First-principles data

According to r²SCAN+rVV10, non-crystalline Zn-Zr-Ga-O (cation ratio Zn:Zr:Ga = 65:28:7) (remark: a learned potential made the glass) has a phonon heat capacity C$_v$(100 K) in the harmonic approximation of 0.220 kJ/(kg K), a phonon heat capacity C$_v$(150 K) in the harmonic approximation of 0.319 kJ/(kg K), a phonon heat capacity C$_v$(200 K) in the harmonic approximation of 0.394 kJ/(kg K), a phonon heat capacity C$_v$(250 K) in the harmonic approximation of 0.447 kJ/(kg K), a phonon heat capacity C$_v$(300 K) in the harmonic approximation of 0.486 kJ/(kg K) and a phonon heat capacity C$_v$(400 K) in the harmonic approximation of 0.533 kJ/(kg K). At the r2SCAN meta-GGA level, amorphous cobalt-zirconium-boron (76 at.% Co, 11 at.% Zr and 13 at.% B) (remark: a learned potential made the glass; this method failed its lab check) shows a phonon thermal conductivity at 300 K of 0.81 W/(m K). According to r²SCAN+rVV10, non-crystalline germanium-arsenic-selenium (40 at.% Ge, 22 at.% As and 38 at.% Se) (remark: a learned potential made the glass; this method failed its lab check; its conductivities tend to be low) has an Allen-Feldman thermal conductivity at 300 K of 0.201 W/(m K) and a thermal diffusivity α at 300 K of 0.133 mm²/s. According to r²SCAN+rVV10, non-crystalline Si-Ca-Zr-O (cation ratio Si:Ca:Zr = 62:29:9) (remark: a learned potential made the glass; this method failed its lab check; its conductivities tend to be low) has an AF thermal conductivity at 600 K of 0.917 W/(m K).